First-principles data

Crystal  Symmetry  Theory  Result
HfZr3Ti  Cmcm  DFT (r2SCAN)  bulk modulus K 101 GPa
BaCeCuSe3  Cmcm  r2SCAN+rVV10  largest sphere-integrated spin magnetic moment 1.01 μ_B; ΔE (lowest non-altermagnetic order minus lowest altermagnetic order) -0.9 meV per magnetic atom
Cu  R-3m  DFT (r2SCAN)  density of states at the Fermi level 0.29 per eV per atom
Y6RuZn5  Cmmm  DFT (r2SCAN)  single-crystal elastic constant C11 130 GPa; single-crystal elastic constant C12 34.4 GPa; single-crystal elastic constant C13 52.6 GPa; single-crystal elastic constant C22 132 GPa; single-crystal elastic constant C23 52.2 GPa; single-crystal elastic constant C33 108 GPa
Ta3VCr8  P3m1  DFT (r2SCAN)  volume 13 Å³ per atom
CH4O7P2Pu  P-1  r2SCAN+rVV10  effective DOS N_v (T = 300 K) 6.2e+20 cm^-3; energy offset ΔE to the next same-spin valence band 0.00 eV; magnitude of the VBM offset between spin channels 0.73 eV
Mg7Ga2  P-31m  DFT (r2SCAN)  real part of the dielectric function at 633 nm -34; optical dielectric constant (imaginary part, 633 nm) 17
monoclinic double perovskite La2MgHfO6  -  DFT (r2SCAN)  electron effective mass for density of states calculations 6.5 m_0; effective density of states in the conduction band at 300 K 4.2e+20 cm^-3; energy difference between the first and second conduction bands 0.00 eV; hole mass 3.3 m_0; DOS effective mass m*_DOS (holes) 4.8 m_0; effective DOS N_v (T = 300 K) 2.6e+20 cm^-3
RbBCl3  Pnnm  r2SCAN+rVV10  formation energy from the elements -1.6 eV atom⁻¹
FrF5  C2/c  DFT (r2SCAN)  electron effective mass for density of states calculations 4.7 m_0; effective density of states in the conduction band at 300 K 2.6e+20 cm^-3; energy difference between the first and second conduction bands 0.47 eV; hole mass 2.1 m_0; DOS effective mass m*_DOS (holes) 5.2 m_0; effective DOS N_v (T = 300 K) 3e+20 cm^-3
Y2TeO6  P321  DFT (r2SCAN)  electron effective mass for density of states calculations 0.83 m_0; effective density of states in the conduction band at 300 K 1.9e+19 cm^-3; energy difference between the first and second conduction bands 0.11 eV; hole mass 7.4 m_0; DOS effective mass m*_DOS (holes) 7.7 m_0; effective DOS N_v (T = 300 K) 5.4e+20 cm^-3
NbNi15Si4  P4/mmm  DFT (r2SCAN)  Nb 4d projected DOS at the Fermi level (states/eV per Nb atom) 0.11; Ni 3d projected DOS at the Fermi level (states/eV per Ni atom) 0.22; Si 3p projected DOS at the Fermi level (states/eV per Si atom) 0.14
Eu(BH4)3  Fm-3c  r2SCAN shifted to the HSE06 gap  direct-transition absorption coefficient α(589 nm) 0.00 per μm; ideal PCE at 0.5 μm absorber thickness (direct transitions only) 6.3 %
RbPuGeS4  P-1  r2SCAN+rVV10  magnitude of the spin contribution to the plutonium magnetic moment in the presence of SOC 4.59 μ_B; spin contribution to the total magnetic moment with SOC 4.85 μB per formula unit
GdRh  Pm-3m  DFT (r2SCAN)  average Bader volume per Gd atom 16.7 Å³; average Bader volume per Rh atom 24.3 Å³
MgNi2O4  Cm  r2SCAN+U  total magnetic moment per atom 0.0 μ_B/atom
PdCrF6  P-1  r2SCAN+U  average Bader volume per Pd atom 12.2 Å³; average Bader volume per Cr atom 7.3 Å³; average Bader volume per F atom 12.7 Å³
NaZrS2  R-3m  DFT (r2SCAN)  maximum ρλ over the transport axes 159 ×10⁻¹⁶ Ω m²
Cs2Rb3NaCl6  C2/m  r2SCAN with spin–orbit coupling  r2SCAN E_g w/ SOC 5.42 eV
CsKReF6  P-31c  r2SCAN shifted to the HSE06 gap  photon energy at which the direct absorption coefficient reaches 1 μm⁻¹ 7.19 eV; calculated onset–gap separation (E_onset − E_gap) 2.96 eV; photon energy at which the direct absorption coefficient reaches 10 μm⁻¹ 8.22 eV; direct-transition absorption coefficient α(589 nm) 0.00 per μm; ideal PCE at 0.5 μm absorber thickness (direct transitions only) 0.0 %
Ra2NpO2(PO4)2  C2/m  r2SCAN shifted to the HSE06 gap  photon energy at which the direct absorption coefficient reaches 1 μm⁻¹ 4.41 eV; calculated onset–gap separation (E_onset − E_gap) 0.72 eV; photon energy at which the direct absorption coefficient reaches 10 μm⁻¹ 4.69 eV; direct-transition absorption coefficient α(589 nm) 0.00 per μm; ideal PCE at 0.5 μm absorber thickness (direct transitions only) 0.0 %
La2Ni4SbP3  P-4m2  DFT (r2SCAN)  nearest-neighbour bond length d(Ni–P) 2.32 Å; nearest-neighbour bond length d(Ni–Sb) 2.45 Å; nearest-neighbour bond length d(La–Ni) 3.05 Å
FeScIrO6  P-31c  r2SCAN+U  ⟨q_Bader⟩(Fe) 1.99 e; ⟨q_Bader⟩(Sc) 2.09 e; ⟨q_Bader⟩(Ir) 2.23 e; ⟨q_Bader⟩(O) -1.05 e
LaYFe10  Pmmm  DFT (r2SCAN)  density of states at the Fermi level 0.77 per eV per atom
Mn4AuGaC2  P-6m2  DFT (r2SCAN)  occupation n_4p per Ga atom 2.4; occupied Ga 4p band center relative to the Fermi level -3.97 eV; occupation n_2p per C atom 3.4; occupied C 2p band center relative to the Fermi level -5.41 eV
MgNiIr2B  P4/mmm  DFT (r2SCAN)  calculated SOC-corrected band gap 0.00 eV
Ca2Ce3PuN6  C2/m  DFT (r2SCAN)  plasma frequency ω_p 0.91 eV; v_F,rms 0.79 ×10⁵ m/s; figure of merit ρ_0λ 54.1 ×10⁻¹⁶ Ω m²; smallest principal plasma frequency 0.82 eV; Drude plasma energy (maximum over directions) 1.01 eV; ρλ product along the best axis 38.4 ×10⁻¹⁶ Ω m²
MnAl2Te4  I-42m  r2SCAN+rVV10  electron effective mass for density of states calculations 0.66 m_0; effective density of states in the conduction band at 300 K 1.3e+19 cm^-3; ΔE to next CB (same spin) 0.43 eV; hole mass 1.0 m_0; DOS effective mass m*_DOS (holes) 2.4 m_0; effective DOS N_v (T = 300 K) 9.1e+19 cm^-3
FeNi2Cu  R-3m  DFT (r2SCAN)  largest sphere-integrated spin magnetic moment 2.92 μ_B
Ba2AgCuSe2F2  P-4m2  DFT (r2SCAN)  principal component of the electric field gradient at the copper site 0.28 ×10²¹ V/m²; electric field gradient asymmetry η at the copper nucleus 0.00; absolute value of eQV_zz/h at the copper nucleus 1.47 MHz; highest zero-field quadrupole resonance frequency of the Cu nuclei 0.734 MHz; principal component of the electric field gradient at the selenium site -2.21 ×10²¹ V/m²; electric field gradient asymmetry η at the selenium nucleus 0.87
Tl2Ce2PaS6  C2/m  r2SCAN+rVV10  hull distance 71 meV atom⁻¹; energy of cohesion 5.22 eV atom⁻¹; mass per unit volume 5.59 g/cm^3; energy of formation including the spin-orbit interaction -1.684 eV atom⁻¹
Tl2PuI4Br2  C2/m  r2SCAN+rVV10  hole effective mass along the b axis 0.40 m_0; hole effective mass at 12 degrees from the direction perpendicular to the ab plane 6.8 m_0; m* of holes at 12° from the a-axis 13 m_0